Relaxed structures from a DFT study of interstitial O at the perfect basal screw dislocation in AlN (P63mc)

They can include metastable forms and reference structures, such as a clean host or a free molecule. Learned potentials proposed many of the starting structures, and made any amorphous part.

The defect in the dipole's cell (Al288N288O, charge +1, net moment 1 μB), relaxed in r2SCAN:
577
Lattice="16.2484 -14.9327 1.5532 16.1962 14.9327 -1.5536 0 0 12.4276" pbc="T T T"
N 22.731 7.173 -0.678
Al 10.139 7.753 -0.572
Al 20.936 7.771 -0.502
N 20.939 9.668 -0.459
N 20.938 4.698 -0.434
Al 11.948 5.279 -0.39
N 11.935 7.173 -0.422
N 17.33 7.179 -0.381
Al 15.535 7.767 -0.356
Al 11.938 10.234 -0.394
N 15.54 4.688 -0.303
Al 17.331 5.285 -0.331
N 15.535 9.662 -0.328
Al 17.329 10.254 -0.339
N 17.324 12.151 -0.251
N 11.931 2.192 -0.186
N 17.323 2.197 -0.203
Al 15.532 2.791 -0.179
Al 15.533 12.74 -0.195
N 29.122 -0.306 0.044
Al 17.344 0.299 -0.011
Al 30.895 0.301 0.017
N 15.56 -0.296 0.059
Al 11.961 0.29 0.132
Al 22.626 0.335 0.072
Al 25.408 0.222 0.152
N 3.781 2.204 0.202
N 11.959 -2.797 0.337
Al 20.938 -2.218 0.289
N 10.202 -0.303 0.337
Al 29.074 2.794 0.282
Al 10.176 -2.192 0.493
N 25.411 2.158 0.45
Al 7.441 2.792 0.517
N 10.159 -5.269 0.623
Al 22.736 -4.723 0.606
N 22.7 -2.845 0.553
N 7.44 4.689 0.582
Al 25.448 5.268 0.635
Al 6.534 -4.668 0.925
Al 23.657 2.784 0.937
N 23.652 4.677 0.913
Al 23.644 7.769 0.855
N 26.394 -5.287 0.994
N 6.521 -2.768 0.963
Al 9.228 5.269 0.957
N 9.216 7.167 0.959
Al 20.023 5.292 1.122
N 20.026 7.184 1.064
Al 12.842 7.762 1.142
Al 20.026 10.255 1.115
Al 4.731 -2.197 1.187
Al 26.412 -2.202 1.232
N 9.182 2.187 1.223
N 19.999 2.199 1.246
N 12.848 4.687 1.188
N 18.232 4.696 1.226
Al 14.641 5.28 1.239
N 14.635 7.175 1.197
Al 18.23 7.771 1.165
N 12.843 9.655 1.162
N 18.232 9.665 1.201
Al 14.634 10.25 1.23
N 28.187 -2.806 1.306
Al 6.481 0.327 1.317
Al 18.213 2.8 1.329
N 14.629 12.147 1.341
Al 18.227 12.74 1.309
N 4.723 -0.299 1.399
N 14.629 2.195 1.393
Al 12.842 2.793 1.353
N 31.788 -0.296 1.544
Al 1.127 0.303 1.519
Al 19.982 0.306 1.513
N 18.219 -0.298 1.573
N 23.656 -0.33 1.598
N 26.417 -0.333 1.646
Al 14.651 0.294 1.6
Al 28.178 0.293 1.613
N 14.667 -12.732 1.74
Al 18.246 -12.135 1.733
N 12.873 -0.301 1.698
N 14.655 -2.79 1.793
N 20.017 -2.796 1.842
Al 18.233 -2.199 1.763
N 28.152 2.195 1.822
Al 4.684 2.807 1.795
N 18.255 -10.237 1.858
Al 14.662 -9.652 1.886
Al 20.045 -9.646 1.933
N 14.654 -7.756 1.921
Al 18.246 -7.168 1.922
N 18.243 -5.274 1.888
Al 14.654 -4.687 1.897
Al 20.034 -4.692 1.946
Al 12.865 -2.198 1.859
Al 9.222 0.272 1.887
N 6.443 2.182 1.944
N 12.871 -10.244 1.967
N 20.043 -7.754 2.004
Al 12.857 -7.173 2.001
N 12.861 -5.278 1.994
Al 26.355 2.749 2.003
N 9.235 -2.771 2.093
Al 23.651 -2.207 2.087
Al 6.504 5.269 2.125
N 9.239 -7.763 2.184
Al 23.671 -7.183 2.23
N 23.677 -5.283 2.185
Al 9.246 -4.675 2.19
N 26.359 4.658 2.152
N 22.729 7.177 2.428
N 7.454 -5.26 2.452
Al 25.462 -4.688 2.526
Al 7.453 -2.186 2.504
Al 22.728 5.279 2.479
Al 10.136 7.765 2.53
N 22.666 2.195 2.561
N 10.157 4.683 2.554
Al 20.934 7.771 2.604
N 20.938 9.668 2.647
N 3.821 -2.781 2.74
N 25.416 -2.779 2.699
N 7.506 -0.288 2.721
N 20.929 4.707 2.672
Al 11.946 5.282 2.718
N 11.931 7.178 2.685
N 17.33 7.181 2.726
Al 11.935 10.241 2.71
Al 10.158 2.798 2.767
Al 20.897 2.816 2.761
N 15.538 4.69 2.805
Al 17.329 5.287 2.776
Al 15.535 7.768 2.751
N 15.536 9.663 2.777
Al 17.329 10.255 2.767
Al 29.089 -2.192 2.891
N 11.931 2.191 2.922
N 17.316 2.2 2.909
Al 15.526 2.793 2.93
N 17.324 12.152 2.854
Al 15.535 12.742 2.908
N 2.032 -0.294 3.041
Al 3.81 0.311 3.003
Al 22.633 0.328 2.977
N 20.887 -0.304 3.092
N 29.087 -0.299 3.138
Al 17.321 0.302 3.107
Al 30.874 0.301 3.116
N 15.545 -0.297 3.172
Al 11.962 0.29 3.24
N 17.351 -12.732 3.267
Al 15.562 -12.139 3.304
N 17.337 -2.788 3.33
Al 15.547 -2.196 3.329
Al 25.359 0.244 3.312
N 3.781 2.203 3.31
N 15.562 -10.242 3.426
Al 17.353 -9.649 3.419
Al 17.343 -4.684 3.431
N 11.96 -2.796 3.444
Al 20.919 -2.208 3.389
N 10.202 -0.303 3.444
Al 29.06 2.792 3.379
N 20.957 -10.228 3.488
Al 11.955 -9.664 3.54
N 17.348 -7.755 3.471
Al 15.552 -7.168 3.473
N 15.552 -5.273 3.454
N 20.947 -5.28 3.523
N 11.945 -7.763 3.563
Al 20.95 -7.177 3.571
Al 11.957 -4.69 3.553
N 22.694 -2.801 3.616
Al 10.177 -2.192 3.6
N 25.394 2.167 3.561
Al 7.442 2.792 3.625
Al 10.154 -7.167 3.718
N 10.159 -5.267 3.729
Al 22.737 -4.696 3.696
N 7.442 4.688 3.69
Al 25.445 5.27 3.734
N 22.749 -7.763 3.758
Al 6.534 -4.669 4.031
Al 23.639 2.796 4.028
N 23.65 4.688 4.015
Al 23.643 7.771 3.96
N 26.387 -5.267 4.089
N 6.521 -2.768 4.069
Al 9.227 5.275 4.063
N 9.215 7.176 4.063
Al 20.021 5.296 4.23
N 20.025 7.188 4.172
Al 12.841 7.766 4.247
Al 20.026 10.256 4.221
Al 4.731 -2.197 4.293
Al 26.407 -2.177 4.334
N 9.182 2.186 4.331
N 12.848 4.689 4.295
N 18.231 4.699 4.333
Al 14.641 5.282 4.347
N 14.635 7.177 4.304
Al 18.229 7.772 4.273
N 12.843 9.659 4.264
N 18.232 9.667 4.307
Al 14.636 10.251 4.336
N 28.179 -2.795 4.41
Al 6.481 0.327 4.423
N 19.996 2.207 4.355
Al 18.21 2.803 4.438
N 14.635 12.148 4.444
Al 18.228 12.741 4.414
N 4.724 -0.299 4.505
N 23.674 -0.317 4.48
N 14.628 2.196 4.503
Al 12.841 2.795 4.461
N 31.784 -0.293 4.639
Al 1.125 0.304 4.621
Al 19.985 0.315 4.607
N 18.221 -0.296 4.679
Al 14.647 0.296 4.713
Al 28.177 0.304 4.724
N 14.655 -12.732 4.844
Al 18.246 -12.134 4.839
N 12.871 -0.301 4.809
N 26.405 -0.306 4.784
N 14.653 -2.79 4.905
Al 18.232 -2.197 4.871
N 28.15 2.203 4.929
Al 4.685 2.809 4.902
N 18.256 -10.236 4.966
Al 14.659 -9.653 4.991
Al 20.046 -9.643 5.04
N 14.652 -7.757 5.029
Al 18.246 -7.166 5.029
N 18.245 -5.272 4.995
Al 14.652 -4.686 5.005
N 20.018 -2.791 4.95
Al 12.864 -2.197 4.968
Al 9.222 0.271 4.995
N 12.866 -10.245 5.07
N 20.043 -7.75 5.111
Al 12.856 -7.173 5.106
N 12.86 -5.278 5.101
Al 20.036 -4.688 5.054
N 6.443 2.182 5.051
Al 26.356 2.767 5.104
N 9.236 -2.77 5.2
Al 23.667 -2.205 5.157
Al 6.505 5.275 5.231
N 9.239 -7.76 5.288
Al 23.669 -7.171 5.333
N 23.675 -5.265 5.28
Al 9.246 -4.673 5.296
N 26.36 4.671 5.253
N 22.728 7.184 5.534
N 7.454 -5.258 5.558
Al 25.463 -4.676 5.627
Al 7.453 -2.186 5.611
N 22.688 2.208 5.643
Al 22.731 5.288 5.583
Al 10.136 7.77 5.634
N 10.156 4.685 5.659
Al 20.934 7.775 5.711
N 3.821 -2.78 5.847
N 25.422 -2.765 5.796
N 7.506 -0.288 5.828
N 20.934 4.708 5.778
Al 11.945 5.284 5.824
N 11.931 7.18 5.791
N 17.33 7.182 5.833
N 20.938 9.671 5.754
Al 11.94 10.243 5.815
Al 22.671 0.334 5.932
Al 10.157 2.799 5.874
Al 20.908 2.817 5.862
N 15.539 4.69 5.912
Al 17.33 5.288 5.885
Al 15.536 7.769 5.858
N 15.537 9.663 5.883
Al 17.33 10.256 5.874
Al 29.098 -2.189 5.992
N 11.93 2.192 6.03
N 17.319 2.2 6.019
Al 15.529 2.794 6.038
N 17.327 12.152 5.96
Al 15.537 12.743 6.015
N 2.031 -0.293 6.144
Al 3.81 0.312 6.109
N 20.924 -0.292 6.166
N 29.108 -0.294 6.232
Al 17.329 0.303 6.217
Al 30.889 0.305 6.217
N 15.552 -0.296 6.282
Al 11.961 0.291 6.349
N 17.348 -12.731 6.372
Al 15.559 -12.136 6.406
N 17.343 -2.784 6.442
Al 15.551 -2.195 6.439
N 3.78 2.204 6.415
N 15.562 -10.24 6.53
Al 17.353 -9.647 6.525
Al 17.346 -4.681 6.539
Al 20.939 -2.199 6.486
Al 25.416 0.294 6.483
Al 29.068 2.805 6.482
N 20.958 -10.225 6.594
Al 11.956 -9.657 6.643
N 17.349 -7.752 6.578
Al 15.553 -7.166 6.579
N 15.554 -5.271 6.561
N 20.952 -5.273 6.629
N 11.96 -2.795 6.552
N 10.202 -0.303 6.553
N 11.946 -7.758 6.67
Al 20.952 -7.17 6.678
Al 11.957 -4.689 6.66
N 22.713 -2.788 6.71
Al 10.176 -2.192 6.708
N 25.424 2.201 6.677
Al 7.442 2.793 6.732
Al 10.154 -7.163 6.823
N 10.159 -5.264 6.835
Al 22.741 -4.681 6.797
N 7.441 4.69 6.795
Al 25.449 5.286 6.836
N 22.751 -7.756 6.862
Al 6.534 -4.668 7.139
Al 23.658 2.81 7.117
N 23.657 4.699 7.116
Al 23.643 7.771 7.07
N 26.39 -5.261 7.188
N 6.521 -2.767 7.176
Al 9.226 5.277 7.167
N 9.215 7.177 7.165
Al 20.026 5.298 7.337
N 20.027 7.189 7.279
Al 20.026 10.255 7.33
Al 4.731 -2.197 7.4
Al 26.431 -2.177 7.432
N 23.715 -0.268 7.412
N 9.181 2.187 7.438
N 12.849 4.689 7.401
N 18.236 4.698 7.44
N 14.636 7.176 7.41
Al 12.843 7.765 7.353
Al 18.231 7.773 7.38
N 12.846 9.658 7.369
N 18.232 9.667 7.415
Al 14.638 10.251 7.442
N 28.196 -2.793 7.512
Al 6.481 0.328 7.53
N 20.011 2.206 7.458
Al 18.219 2.802 7.544
Al 14.642 5.281 7.454
Al 18.228 12.741 7.523
N 4.723 -0.299 7.612
N 14.63 2.196 7.61
Al 12.842 2.795 7.568
N 14.64 12.147 7.552
N 31.791 -0.292 7.744
Al 1.129 0.305 7.727
Al 20.016 0.315 7.698
N 18.25 -0.293 7.783
Al 14.652 0.296 7.822
Al 28.241 0.317 7.822
N 14.659 -12.728 7.949
Al 18.246 -12.132 7.944
N 12.875 -0.3 7.917
N 26.486 -0.298 7.878
N 14.655 -2.788 8.012
Al 18.25 -2.195 7.979
N 28.168 2.214 8.037
Al 4.684 2.809 8.008
N 18.257 -10.235 8.071
Al 14.662 -9.648 8.096
Al 20.047 -9.64 8.146
N 14.653 -7.753 8.135
Al 18.25 -7.162 8.135
N 18.254 -5.265 8.102
Al 14.654 -4.685 8.112
N 20.044 -2.775 8.061
Al 12.865 -2.198 8.075
Al 9.222 0.272 8.102
N 12.868 -10.236 8.174
N 20.046 -7.747 8.218
Al 12.858 -7.169 8.212
N 12.861 -5.274 8.207
Al 20.046 -4.676 8.16
Al 23.703 -2.174 8.25
N 6.443 2.182 8.158
Al 26.385 2.821 8.208
N 9.235 -2.771 8.307
Al 6.505 5.276 8.336
N 9.241 -7.75 8.393
Al 23.671 -7.163 8.438
N 23.679 -5.256 8.384
Al 9.246 -4.675 8.405
N 26.369 4.702 8.357
N 22.733 7.174 8.645
N 7.452 -5.258 8.667
Al 25.469 -4.669 8.728
Al 7.453 -2.186 8.718
N 22.705 2.254 8.731
Al 22.739 5.273 8.697
Al 10.139 7.763 8.736
Al 22.695 0.407 8.844
N 10.156 4.687 8.766
Al 20.937 7.769 8.82
N 25.444 -2.762 8.885
N 7.505 -0.288 8.935
N 20.935 4.712 8.886
Al 11.947 5.282 8.931
N 11.933 7.177 8.897
N 17.331 7.18 8.94
N 20.939 9.667 8.862
Al 11.943 10.24 8.92
N 3.821 -2.781 8.955
Al 10.156 2.8 8.979
Al 20.913 2.827 8.969
N 15.542 4.689 9.019
Al 17.333 5.286 8.992
Al 15.536 7.767 8.965
N 15.537 9.662 8.992
Al 17.33 10.255 8.982
Al 29.104 -2.188 9.104
N 11.93 2.192 9.135
N 17.326 2.2 9.122
Al 15.534 2.793 9.144
N 17.326 12.151 9.069
Al 15.536 12.741 9.125
Al 3.81 0.312 9.216
N 2.031 -0.293 9.252
N 21.008 -0.276 9.264
N 29.131 -0.293 9.344
Al 17.347 0.303 9.321
Al 30.904 0.306 9.329
N 15.564 -0.294 9.387
N 17.35 -12.73 9.478
Al 15.562 -12.134 9.513
N 17.35 -2.782 9.544
Al 15.557 -2.194 9.543
Al 11.96 0.291 9.455
Al 25.672 0.361 9.495
N 3.781 2.204 9.522
N 15.562 -10.238 9.636
Al 17.354 -9.645 9.631
Al 17.35 -4.679 9.645
Al 20.982 -2.188 9.598
Al 29.076 2.804 9.598
N 20.959 -10.226 9.699
N 17.351 -7.751 9.683
Al 15.555 -7.165 9.685
N 15.558 -5.27 9.667
N 20.965 -5.264 9.733
N 11.959 -2.797 9.659
N 10.202 -0.304 9.659
Al 11.967 -9.644 9.752
N 11.951 -7.75 9.777
Al 20.957 -7.165 9.783
Al 11.957 -4.691 9.768
N 22.767 -2.748 9.841
Al 10.176 -2.192 9.814
N 25.471 2.225 9.775
Al 7.441 2.793 9.838
Al 10.154 -7.168 9.934
N 10.159 -5.267 9.944
Al 22.753 -4.663 9.899
N 7.441 4.69 9.902
N 22.753 -7.756 9.966
O 23.976 -0.147 10.001
Al 25.45 5.266 9.957
Al 6.534 -4.668 10.247
N 23.656 4.665 10.238
Al 23.645 7.769 10.177
N 26.394 -5.273 10.289
N 6.521 -2.768 10.284
Al 23.667 2.761 10.256
Al 9.226 5.277 10.274
N 9.216 7.18 10.274
Al 20.027 5.294 10.447
N 20.027 7.186 10.388
Al 20.027 10.255 10.436
Al 4.731 -2.197 10.508
Al 26.426 -2.186 10.547
N 9.181 2.187 10.544
N 12.849 4.687 10.508
N 18.237 4.694 10.547
N 14.636 7.175 10.517
Al 12.841 7.762 10.461
Al 18.231 7.771 10.487
N 12.842 9.655 10.48
N 18.232 9.666 10.522
N 28.199 -2.802 10.617
Al 6.481 0.328 10.637
N 20.021 2.204 10.56
Al 14.642 5.28 10.56
Al 14.635 10.249 10.551
Al 18.227 12.74 10.631
N 4.723 -0.299 10.72
N 14.63 2.195 10.714
Al 12.843 2.793 10.673
Al 18.226 2.797 10.651
N 14.635 12.144 10.661
Al 1.13 0.304 10.838
Al 20.064 0.314 10.811
N 18.275 -0.289 10.881
N 31.792 -0.294 10.861
Al 14.653 0.295 10.923
Al 28.251 0.304 10.948
N 12.875 -0.301 11.021
N 26.516 -0.319 10.97
N 14.668 -12.727 11.058
Al 18.246 -12.133 11.052
N 14.656 -2.789 11.115
Al 18.259 -2.192 11.078
N 28.178 2.204 11.149
Al 4.684 2.809 11.115
N 18.256 -10.236 11.177
Al 14.664 -9.649 11.205
N 14.655 -7.754 11.242
Al 18.25 -7.164 11.241
N 18.255 -5.268 11.207
Al 14.655 -4.685 11.218
N 20.051 -2.783 11.152
Al 12.866 -2.198 11.18
Al 9.221 0.272 11.208
N 12.87 -10.236 11.284
Al 20.046 -9.642 11.25
N 20.046 -7.75 11.318
Al 12.859 -7.169 11.321
N 12.862 -5.275 11.315
Al 20.048 -4.684 11.263
N 6.443 2.183 11.264
Al 26.386 2.779 11.346
N 9.235 -2.772 11.414
Al 6.505 5.273 11.443
N 9.24 -7.763 11.505
Al 23.669 -7.168 11.542
N 23.68 -5.256 11.496
Al 9.246 -4.675 11.512
Al 23.706 -2.354 11.493
N 23.892 -0.465 11.452
N 26.37 4.676 11.48
N 7.453 -5.26 11.773
Al 25.492 -4.718 11.847
Al 7.453 -2.186 11.825
Al 22.736 5.274 11.801
N 22.689 2.151 11.893
N 10.156 4.686 11.872
N 25.482 -2.837 12.018
N 7.505 -0.288 12.042
N 3.821 -2.782 12.062
Al 10.157 2.799 12.085
Al 20.916 2.806 12.082
Al 29.095 -2.198 12.215
Al 3.81 0.312 12.324
N 2.031 -0.294 12.363
N 20.903 -0.314 12.431
N 17.352 -12.731 12.587
Al 15.564 -12.137 12.624
N 17.348 -2.784 12.643
Al 15.556 -2.195 12.646
N 15.563 -10.24 12.745
Al 17.354 -9.648 12.738
Al 17.349 -4.682 12.748
N 20.957 -10.225 12.806
N 17.351 -7.753 12.789
Al 15.555 -7.167 12.793
N 15.557 -5.271 12.773
N 20.945 -5.287 12.843
Al 11.964 -9.655 12.864
N 11.949 -7.757 12.884
Al 20.947 -7.18 12.89
Al 11.957 -4.691 12.874
Al 10.154 -7.17 13.041
N 22.751 -7.757 13.073
